DFT results

an interstitial H2 molecule in amorphous InGaZnO4 (cooled at 270 K/ps), Fermi level at the conduction band minimum, against H2 gas; DD-PBE0 (remark: a learned potential made the glass; not checked against measurements); spread (1σ) in formation energy over sites adjacent to voids for H2 that stays intact at charge 0: 0.12 eV